Computed values

crystal; method; activation barrier from the adsorbed reactant [eV]
CH2NC(ads) → CH2(ads) + CN(ads) on IrSi(011) with Si termination, axes b < a < c; RPBE//rev-vdW-DF2; 1.47